Calculated properties

Compound & Case & Method & Remark & System potential energy measured from that of the unperturbed target and the free projectile [eV] \\
\hline
W(100) without adsorbates & one impact of a neutral 15 eV He atom, incident along the normal, on a line that passes 1.87 Å from W at the top and 1.94 Å from W at the top, slab at 0 K, at the moment of the greatest force on the projectile & PBEsol on r2SCAN geometries & not checked against measurements; one trajectory, not a mean & 13.74 \\